Calculated properties

Task: estimate the RPBE at r2SCAN's lattice result for the Al–O complex (Al_Si–O_i) in Si (orthorhombic C_2v center, charge q = +1).
Answer: O–Al bond length at the defect (64-site supercell, single k-point) 1.814 Å

Task: estimate the r2SCAN+rVV10 result for a surface O atom (bonded to Al, and to Si of the adsorbate; 0.1 Å below the adsorbate-free surface's top heavy atom) beside the adsorbed product of the step O-H* + SiMe3(NMe2) → O-SiMe3* + HNMe2 on OH-terminated amorphous Al2O3 (7.2 OH nm⁻²) (θ = 0.90 nm⁻²) (remark: one small patch, and a learned potential made the glass; the surface is metastable, as it has a lower form; the product may have lower forms).
Answer: d_O-Al 1.70 Å and surface–adsorbate O–Si bond length 1.62 Å

Task: estimate the r2SCAN+rVV10 result for an O atom (bonded to 2 Al and Ni of the surface) of reacted N2O (split into N2 (on Ni) and O (on Al and Ni)) on bare NiAl(110) (coverage 1.08 per nm²) (remark: other products may be lower).
Answer: adsorbate–surface O–Al bond length 1.80 Å, adsorbate–surface O–Ni bond length 1.98 Å and height along the surface normal, measured from the adsorbate-free slab's topmost heavy atom 1.0 Å